DFT results

Formula; Symmetry; Case; Method; Remark; Result
W; Im-3m; randomly placed Rh atoms on W sites, 3.0 per 100 lattice sites; DFT-PBEsol; -; "typical nearest-neighbor distance d(Rh–Rh) 5.32 Å; typical distance d(Rh–W) to the closest W atom 2.72 Å; typical nearest-neighbor distance d(W–W) 2.70 Å"
SiH3(NMe2) adsorbed on hydroxylated monoclinic ZrO2(-111), with 2.3 terminal OH, 2.3 bridging OH and 2.3 H2O per nm²; -; coverage 0.75 × 10¹⁴ cm⁻², molecular state; r2SCAN+rVV10; -; "shortest adsorbate–surface N–Zr distance 2.38 Å; shortest adsorbate–surface H–Zr distance 2.07 Å; shortest adsorbate–surface Si–O distance 1.83 Å; largest Si-H bond length change, adsorbed minus free molecule 0.208 Å; largest Si-N bond length change, adsorbed minus free molecule 0.174 Å; largest C-N bond length change, adsorbed minus free molecule 0.030 Å"
gas-phase reaction MoO2(acac)2 + cyclo[NHSiH2NHSiH2] → MoO2(cyclo[NSiH2NHSiH2])(acac) + Hacac; -; "second reactant: a molecular model of a silazane ring of two Si; surface modeled: silicon nitride; Hacac: acetylacetone (enol), acac: acetylacetonate"; ωB97X-D3(BJ) (ωB97X-V for some structures); a structure keeps a stray imaginary mode; "entropy of activation at 298 K with respect to the free reactants (singlet channel, 1 bar standard state) -185.7 J/(mol K); ΔZPVE from the separated reactants to the singlet TS -7.8 kJ/mol"
ordered Hf0.5Zr0.5O2; Pc, monoclinic; substitutional nitrogen on the oxygen site complexed with substitutional strontium on the hafnium site, polar orthorhombic phase, Hf and Zr in alternate (001) planes, charge -1, on the O site with 2 Hf at 2.12 to 2.24 Å and 2 Zr at 2.15 to 2.26 Å, atom: N with 1 O at 1.53 Å, 1 Hf at 2.12 Å, 2 Zr at 2.12 to 2.37 Å and 1 Sr at 2.53 Å, part of the defect; PBEsol ΔSCF on r2SCAN geometries; such values missed their lab check; N 1s core-level binding energy shift relative to substitutional N on the O site in charge state -1 2.66 eV
Si on Al's site near the interface of amorphous Al2O3 on amorphous SiO2; -; 4.9 Å into the amorphous Al2O3 from interface 2, at a site bonded to 5 O; DFT-HSE06; "one site in one model; a metastable level; the glass itself may hold the carrier; includes a wider rearrangement of the stack; this method missed its lab check"; "thermodynamic transition level ε(+1/0) relative to the valence band maximum of amorphous SiO2 5.67 eV; thermodynamic transition level (+1/0), energy below the conduction band minimum of amorphous SiO2 1.80 eV"
HfO2 in the tetragonal P42/nmc structure with Sc replacing 6.25% of the cations, charge-balanced by vacancies on 1.56% of the O sites; -; +1% biaxial strain relative to the polar phase's (111) plane, lowest-energy orientation for this phase, one Hf30Sc2O63 SQS cell; r2SCAN+rVV10; the tetragonal cell is distorted, and is tetragonal only on average; mean bond length around Hf 2.129 Å
H loss from SiH3N(CH3)2* to give SiH2N(CH3)2* and H* on the Si-terminated (112) facet of tetragonal-phase MoSi2 already carrying 8.1 Cl adatoms per nm²; -; periodic surface cell of 1.24 square nanometres; harmonic transition-state theory on optB88-vdW//rev-vdW-DF2; "the same calculation in rev-vdW-DF2 missed its lab check on clean surfaces' barriers; the layer has a lower arrangement that the search missed; the saddle has no imaginary mode on a rigid slab; the surface itself rearranges; may include a further rebuilding of the surface; may be too fast, as any rise to the separated fragments isn't counted"; log10 of the reactive sticking coefficient at 300 °C, neglecting site blocking by the layer -12.9
wurtzite aluminum nitride; P63mc, hexagonal; substitutional carbon on the nitrogen site complexed with substitutional zirconium on the aluminum site, charge +1, spin 1/2, about C3v symmetry, nucleus: Al with 3 N at 1.87 to 1.89 Å and 1 C at 1.97 Å, 1.97 Å from the atom with the most spin, mean of 3 alike; PBEsol on HSE06 geometries; -; "²⁷Al quadrupolar coupling constant 2.81 MHz; atomic spin population (Voronoi partitioning) 0.007 electrons"
amorphous C96H54 (a-C:H, [H] = 36 at.%); -; reaction C=C + HBr → C(Br)-CH of one molecule with one C=C bond, at one 1.34 Å bond picked as typical, with the attacked C bonded to 1 H and 2 C, and the double bond's other C to 3 C at angles of 114° and 123° to the bond; PBE0-D3(BJ) on r2SCAN+rVV10 geometries; "not checked against measurements; the glass is a bond-switching model; other bonds change too; the molecule is no longer intact at the start"; energy of the molecular precursor state relative to the gas-phase molecule plus the empty glass 0.22 eV
clean (111) surface of Cu; -; reaction BH3 → BH2* + H* (dissociative adsorption), 0.88 nm² simulation cell; r2SCAN+rVV10; -; "ZPE contribution to the surface reaction barrier Ea, referenced to the adsorbed reactant -0.09 eV; difference in zero-point energy between the transition state and the separated reactants -0.04 eV; ΔZPE_ads before reaction 0.04 eV; ZPE(product) − ZPE(separated reactants) -0.02 eV"
4H-silicon carbide; P63mc, hexagonal; substitutional boron on the carbon site complexed with substitutional germanium on the silicon site, 4H polytype, charge 0, spin 1/2, on the hexagonal site of Si and the quasi-cubic site of C, about C1 symmetry, nucleus: Si with 4 C at 1.88 to 1.89 Å, 4.81 Å from the atom with the most spin; DFT-HSE06; -; "atomic spin population (Voronoi partitioning) 0.011 electrons; PAW-sphere s spin population of the atom -0.001 electrons; site-projected net spin of p character (PAW sphere) 0.005 electrons; d contribution to the site's PAW-sphere spin magnetisation 0.006 electrons"
monoclinic hafnium oxide; -; arsenic interstitial defect, defects of charge +3 at 1 × 10²⁰ cm⁻³, no scattering by free electrons or holes; r2SCAN + T-matrix and Boltzmann transport; "this method missed its lab check on dopants that give free carriers; the defect's scattering is probably a little low; the host's anharmonic force constants fit less well than usual"; "avg. phonon-defect relaxation rate 1/τ_def (f = 1.5 THz) 7.4 ns⁻¹; avg. phonon-defect relaxation rate 1/τ_def (f = 2 THz) 29 ns⁻¹; avg. phonon-defect relaxation rate 1/τ_def (f = 3 THz) 130 ns⁻¹; avg. phonon-defect relaxation rate 1/τ_def (f = 4 THz) 150 ns⁻¹; avg. phonon-defect relaxation rate 1/τ_def (f = 6 THz) 160 ns⁻¹; avg. phonon-defect relaxation rate 1/τ_def (f = 8 THz) 190 ns⁻¹"